We ran r2SCAN on r2SCAN+rVV10 geometries on the adsorbed product of the step O-Sb(OEt)2* + H2O → O-Sb(OH)(OEt)* + EtOH (earlier: Sb(OEt)3 binds at O-H and loses OEt as EtOH) on α-cristobalite SiO2(101) with 4.9 single silanols per nm² (coverage 0.61 per nm²) (remark: the product may have lower forms) and found that its adsorbate-induced VL shift vs. the surface before adsorption is -0.57 eV.
We ran r2SCAN on r2SCAN+rVV10 geometries on intact adsorbed Sn(NMe2)4 on clean β-Si3N4(0001) slab (adsorption density 0.67 nm⁻²) (remark: the surface is metastable, as it has a lower form) and found that its adsorbate-induced VL shift vs. the surface before adsorption is -1.62 eV.
When intact adsorbed SiMe3(NEt2) on hydroxylated α-Al2O3(0001) surface with 15.3 bridging OH groups per nm² (adsorption density 0.73 nm⁻²) is calculated with r2SCAN on r2SCAN+rVV10 geometries, the adsorbate-induced VL shift vs. the surface before adsorption is -0.04 eV.
When reacted hexafluorobutadiene (turned into C4H4F6N2 (with H4N2 from the slab, on Si)) on Si(100)-(2×1), with one NH2 and one H on each dimer, and every NH2 on the same side of the row (coverage 0.85 per nm²) is calculated with r2SCAN on r2SCAN+rVV10 geometries (remark: other products may be lower), the adsorbate-induced VL shift vs. the surface before adsorption is 0.48 eV.